CHCHCHCCH(ads) → CHCHCCH(ads) + CH(ads) on NiSi(010) (Ni–Si termination, axis order b < a < c) by harmonic transition-state theory on optB88-vdW//rev-vdW-DF2 (remark: the same calculation in rev-vdW-DF2 missed its lab check on barriers) => log10 of the forward rate constant in s⁻¹ (200 °C) -0.8, log10 of the forward rate constant in s⁻¹ (300 °C) 1.6, log10 of the forward rate constant in s⁻¹ (400 °C) 3.3, log10 of the backward rate constant in s⁻¹ (300 °C, per site at unit coverages) -1.5
reaction CCHCHCHCC* + O* → CCCHCHCC* + OH* on the Mo(321) surface by harmonic transition-state theory on r2SCAN+rVV10//rev-vdW-DF2 (remark: the same calculation in rev-vdW-DF2 missed its lab check on barriers) => log10 of the forward rate constant in s⁻¹ (200 °C, per site at unit coverages) -3.7, log10 of the forward rate constant in s⁻¹ (300 °C, per site at unit coverages) -0.7, log10 of the forward rate constant in s⁻¹ (400 °C, per site at unit coverages) 1.3, log10 of the backward rate constant in s⁻¹ (300 °C, per site at unit coverages) 3.3
CHOH* → COH* + H* on Ru(0001) by harmonic transition-state theory on rev-vdW-DF2 (remark: this method missed its lab check on barriers; the saddle is mainly another motion than the bond's breaking) => log10 of the forward rate constant in s⁻¹ (200 °C) 11.7, log10 of the forward rate constant in s⁻¹ (300 °C) 12.0, log10 of the forward rate constant in s⁻¹ (400 °C) 12.1, log10 of the backward rate constant in s⁻¹ (300 °C, per site at unit coverages) 2.0
reaction Mo(CH3C(CH2)(CH3)N)* → Mo* + CH3C(CH2)(CH3)N* on Si-terminated tetragonal MoSi2(112) by harmonic transition-state theory on optB88-vdW//rev-vdW-DF2 (remark: the same calculation in rev-vdW-DF2 missed its lab check on barriers; no saddle, and the path may rise further) => log10 of the forward rate constant in s⁻¹ (200 °C) 3.0, log10 of the forward rate constant in s⁻¹ (300 °C) 4.6, log10 of the forward rate constant in s⁻¹ (400 °C) 5.7
reaction CH₃* + O* → CH₂* + OH* on the Rh(211) surface by harmonic transition-state theory on rev-vdW-DF2 (remark: this method missed its lab check on barriers) => log10 of the forward rate constant in s⁻¹ (200 °C, per site at unit coverages) 1.8, log10 of the forward rate constant in s⁻¹ (300 °C, per site at unit coverages) 3.6, log10 of the forward rate constant in s⁻¹ (400 °C, per site at unit coverages) 4.9, log10 of the backward rate constant in s⁻¹ (300 °C, per site at unit coverages) 2.1
reaction HiPr-amd* → iPr-amd* + H* on Al-terminated θ-CuAl2(001), HiPr-amd: N,N'-diisopropylacetamidine, iPr-amd: N,N'-diisopropylacetamidinate by harmonic transition-state theory on optB88-vdW//rev-vdW-DF2 (remark: the same calculation in rev-vdW-DF2 missed its lab check on barriers) => log10 of the forward rate constant in s⁻¹ (200 °C) 3.8, log10 of the forward rate constant in s⁻¹ (300 °C) 5.6, log10 of the forward rate constant in s⁻¹ (400 °C) 6.8, log10 of the backward rate constant in s⁻¹ (300 °C, per site at unit coverages) 0.7, log10 of the reaction probability per collision from the gas (300 °C) 0.0
C₂H₅* fragmentation step giving CH₃* + CH₂* on a NiAl(110) slab with an Al/Ni mixed termination by harmonic transition-state theory on rev-vdW-DF2 (remark: this method missed its lab check on barriers) => log10 of the forward rate constant in s⁻¹ (200 °C) -1.8, log10 of the forward rate constant in s⁻¹ (300 °C) 0.6, log10 of the forward rate constant in s⁻¹ (400 °C) 2.4, log10 of the backward rate constant in s⁻¹ (300 °C, per site at unit coverages) 6.5
the reaction CHOH* → CH* + OH* on Cu(111) by harmonic transition-state theory on RPBE//rev-vdW-DF2 => log10 of the forward rate constant in s⁻¹ (200 °C) 0.9, log10 of the forward rate constant in s⁻¹ (300 °C) 2.9, log10 of the forward rate constant in s⁻¹ (400 °C) 4.4, log10 of the backward rate constant in s⁻¹ (300 °C, per site at unit coverages) 4.1
CH₃CH₂CH(ads) → CH₃CH₂C(ads) + H(ads) on C54-TiSi₂(131) (Si/Ti termination, a < b < c) by harmonic transition-state theory on optB88-vdW//rev-vdW-DF2 (remark: the same calculation in rev-vdW-DF2 missed its lab check on barriers) => log10 of the forward rate constant in s⁻¹ (200 °C) 5.1, log10 of the forward rate constant in s⁻¹ (300 °C) 6.5, log10 of the forward rate constant in s⁻¹ (400 °C) 7.5, log10 of the backward rate constant in s⁻¹ (300 °C, per site at unit coverages) 8.0
CH₃CNCH* → CH₂CNCH* + H* on Ir(111) by harmonic transition-state theory on rev-vdW-DF2 (remark: this method missed its lab check on barriers) => log10 of the forward rate constant in s⁻¹ (200 °C) 7.7, log10 of the forward rate constant in s⁻¹ (300 °C) 8.6, log10 of the forward rate constant in s⁻¹ (400 °C) 9.2, log10 of the backward rate constant in s⁻¹ (300 °C, per site at unit coverages) 7.4
Ti(HF)(NH)F₂* formation from Ti(NH₂)F₃* on N/Ti-terminated TiN(100) by harmonic transition-state theory on r2SCAN+rVV10//rev-vdW-DF2 (remark: the same calculation in rev-vdW-DF2 missed its lab check on barriers) => log10 of the forward rate constant in s⁻¹ (200 °C) -16.6, log10 of the forward rate constant in s⁻¹ (300 °C) -11.1, log10 of the forward rate constant in s⁻¹ (400 °C) -7.2, log10 of the backward rate constant in s⁻¹ (300 °C) 10.5
the reaction CHNH2* → CHNH* + H* on Co/Si-terminated CoSi(100) by harmonic transition-state theory on rev-vdW-DF2 (remark: this method missed its lab check on barriers) => log10 of the forward rate constant in s⁻¹ (200 °C) 3.6, log10 of the forward rate constant in s⁻¹ (300 °C) 5.3, log10 of the forward rate constant in s⁻¹ (400 °C) 6.5, log10 of the backward rate constant in s⁻¹ (300 °C, per site at unit coverages) 5.8
reaction MoH2(Cp)* → MoH(Cp)* + H* on Mo/N-terminated β-Mo2N(001) by harmonic transition-state theory on r2SCAN+rVV10//rev-vdW-DF2 (remark: the same calculation in rev-vdW-DF2 missed its lab check on barriers) => log10 of the forward rate constant in s⁻¹ (200 °C) 9.4, log10 of the forward rate constant in s⁻¹ (300 °C) 10.0, log10 of the forward rate constant in s⁻¹ (400 °C) 10.5, log10 of the backward rate constant in s⁻¹ (300 °C, per site at unit coverages) 11.3
reaction CH₃C* → CH₂C* + H* on Ru/Si-terminated CsCl-type RuSi(110) by harmonic transition-state theory on rev-vdW-DF2 (remark: this method missed its lab check on barriers) => log10 of the forward rate constant in s⁻¹ (200 °C) 8.7, log10 of the forward rate constant in s⁻¹ (300 °C) 9.4, log10 of the forward rate constant in s⁻¹ (400 °C) 9.9, log10 of the backward rate constant in s⁻¹ (300 °C, per site at unit coverages) 9.0